First-principles data

formula	method	remark	E_elec(products) − E_elec(reactants) [eV]	reaction free energy at 200 °C with each gas at 1 bar [eV]	reaction free energy at 300 °C with each gas at 1 bar [eV]	reaction free energy at 400 °C with each gas at 1 bar [eV]
reaction 4/3 AlH3(N(CH3)3)(g) + RuCl4(g) → Ru(s) + 4/3 AlCl3(g) + 4/3 N(CH3)3(g) + 2 H2(g)	r2SCAN+rVV10//rev-vdW-DF2	this method missed its lab check, putting depositions too far uphill	-5.98	-7.36	-7.63	-7.90